DFT results

- Ru-Pt-Ag compound Ru₂PtAg [P3m1, no. 156], ε_biax = +1.5% in the (0001) plane: PET-MAD-S 1.6 (machine-learned potential) strain energy 9.889 meV/atom, avg. in-plane stress (+ = tension) 6.931 GPa
- Cd2MnB2O6 [P-1]: DFT-r2SCAN magnetic moment 0.00 Bohr magnetons per atom
- Zr2Se3Te [Cm], +0.5% biaxial strain in the (100) plane: r2SCAN+D3(BJ) strain energy 0.447 meV/atom, avg. in-plane stress (+ = tension) 0.597 GPa
- Ti-Mo-Co compound TiMoCo₄ [R-3m, no. 166]: DFT-r2SCAN (remark: doubtful) magnetic moment 1.06 Bohr magnetons per atom